Within r2SCAN meta-GGA, substitutional Be on the Zr site in Pb$_{2}$ZrTiO$_{6}$ (lead zirconium titanium oxide) (R3m) (remark: this charge state isn't settled) is found to have a distance from the Be atom to its nearest neighbour, O (charge 0) of 1.54 Å and a displacement of the Be atom from the lattice site (charge 0) of 1.04 Å.